Compound  Case  Method  Remark  log10 per-bond rate (s⁻¹, equilibrated with 1 bar of gas, 400 °C)  log10 per-bond rate (s⁻¹, equilibrated with 1 bar of gas, 900 °C)
amorphous HfSiO4  reaction Hf-O + CH3OH → Hf-OCH3 + H-O of one molecule with one Hf-O bond, at one 2 Å bond picked for a low transition state, with the attacked Hf bonded to 6 O, and the leaving O to 1 Si and 1 Hf at an angle of 164° to the bond  transition-state theory on r2SCAN+rVV10  not checked against measurements; a learned potential made the glass; other bonds change too; the search is unsure in glasses with a metal; no tunnelling or back reaction  8.1  6.0